| formula | symmetry | lab value | method | remark | result |
|---|---|---|---|---|---|
| PbHgMgSiP4 | No. 82 | - | PBEsol | doubtful | average high-frequency dielectric constant 14.48; zero-frequency electronic refractive index (directional average) 3.805 |
| SrSbO3 | No. 146 | - | EV93 | - | average high-frequency dielectric constant 4.314; zero-frequency electronic refractive index (directional average) 2.077; birefringence (ne − no) -0.224 |
| KCsH2Br4 | No. 97 | - | PBEsol | - | average high-frequency dielectric constant 2.901; zero-frequency electronic refractive index (directional average) 1.703; birefringence (ne − no) -0.175 |
| PbBa2Br3I3 | No. 189 | - | PBEsol | - | average high-frequency dielectric constant 5.476; zero-frequency electronic refractive index (directional average) 2.340 |
| RbBrF2 | No. 166 | - | N12 | - | average high-frequency dielectric constant 2.025; zero-frequency electronic refractive index (directional average) 1.423; birefringence (ne − no) 0.189 |
| Ga3AlO4 | No. 5 | - | PBEsol | - | average high-frequency dielectric constant 4.652; zero-frequency electronic refractive index (directional average) 2.157 |
| Al2AsSb | No. 26 | - | HLE16 | - | average high-frequency dielectric constant 8.769; zero-frequency electronic refractive index (directional average) 2.961 |
| ZnMg5Ge3O12 | No. 1 | - | PBEsol | - | average high-frequency dielectric constant 2.952; zero-frequency electronic refractive index (directional average) 1.718 |
| Zn3SSeTe | No. 44 | - | PBEsol | doubtful | average high-frequency dielectric constant 7.691; zero-frequency electronic refractive index (directional average) 2.773 |
| TcKRb2O4 | No. 82 | - | PBEsol | doubtful | average high-frequency dielectric constant 3.408; zero-frequency electronic refractive index (directional average) 1.846 |
| zinc blende boron monophosphide | - | electronic permittivity 8.2 (zinc-blende), refractive index 3.1 (zincblende, visible range) | PBEsol | doubtful | average high-frequency dielectric constant 9.336; zero-frequency electronic refractive index (directional average) 3.055 |
| SrBaNaO6At | No. 216 | - | PBEsol | doubtful | average high-frequency dielectric constant 3.923; zero-frequency electronic refractive index (directional average) 1.981 |
| Sr4RbCs3Sb4 | No. 107 | - | PBEsol | - | average high-frequency dielectric constant 6.339; zero-frequency electronic refractive index (directional average) 2.518 |
| Cd4ZnS5 | Imm2 | - | PBEsol | doubtful | average high-frequency dielectric constant 6.386; zero-frequency electronic refractive index (directional average) 2.527 |
| CdZn4Se3Te2 | Imm2 | - | PBEsol | doubtful | average high-frequency dielectric constant 8.615; zero-frequency electronic refractive index (directional average) 2.935 |
| Cd2Si2As3P | No. 5 | - | PBEsol | doubtful | average high-frequency dielectric constant 12.97; zero-frequency electronic refractive index (directional average) 3.601 |
| Al2Mg2CaN4 | No. 8 | - | r2SCAN+D4 | - | average high-frequency dielectric constant 4.753; zero-frequency electronic refractive index (directional average) 2.180 |
| Mg4HgPbSe4Te2 | Cm | - | EV93 | - | average high-frequency dielectric constant 6.043; zero-frequency electronic refractive index (directional average) 2.458 |
| RaBa3Te4 | No. 221 | - | PBEsol | - | average high-frequency dielectric constant 6.167; zero-frequency electronic refractive index (directional average) 2.483; birefringence (ne − no) 0.000 |
| B5P2AsBiSb | No. 1 | - | HLE16 | - | average high-frequency dielectric constant 10.78; zero-frequency electronic refractive index (directional average) 3.284 |
| Pb2SO5 | No. 12 | refractive index 2.007 (lanarkite, at 589 nm) | r2SCAN | - | average high-frequency dielectric constant 3.808; zero-frequency electronic refractive index (directional average) 1.951 |
| InCdZnNaS4 | No. 8 | - | PBEsol | doubtful | average high-frequency dielectric constant 5.643; zero-frequency electronic refractive index (directional average) 2.376 |
| CaSr2As2O8 | No. 166 | - | PBEsol | - | average high-frequency dielectric constant 3.478; zero-frequency electronic refractive index (directional average) 1.865; birefringence (ne − no) 0.018 |
| barium hydride nitride (Ba2NH) | No. 164 | - | PBEsol | - | average high-frequency dielectric constant 7.832; zero-frequency electronic refractive index (directional average) 2.799 |
| LuLiSeS | No. 1 | - | PBEsol | - | average high-frequency dielectric constant 6.791; zero-frequency electronic refractive index (directional average) 2.606 |
| Tl2O6BrCl | No. 160 | - | r2SCAN | - | average high-frequency dielectric constant 3.406; zero-frequency electronic refractive index (directional average) 1.845; birefringence (ne − no) -0.157 |
| GaInSrO4 | No. 74 | - | PBEsol | - | average high-frequency dielectric constant 4.220; zero-frequency electronic refractive index (directional average) 2.054 |
| GaInLiNaS4 | No. 82 | - | PBEsol | - | average high-frequency dielectric constant 4.783; zero-frequency electronic refractive index (directional average) 2.187; birefringence (ne − no) 0.072 |
| U2Cs2O6BrCl | No. 6 | - | PBEsol | - | average high-frequency dielectric constant 3.753; zero-frequency electronic refractive index (directional average) 1.937 |
| Al5PSb2As2 | Cm | - | PBEsol | doubtful | average high-frequency dielectric constant 10.58; zero-frequency electronic refractive index (directional average) 3.253 |
| Ca2SiGeO6 | No. 225 | - | EV93 | - | average high-frequency dielectric constant 3.879; zero-frequency electronic refractive index (directional average) 1.970; birefringence (ne − no) 0.000 |
| Zn2CdMg3Te6 | No. 8 | - | SG4 | - | average high-frequency dielectric constant 7.186; zero-frequency electronic refractive index (directional average) 2.681 |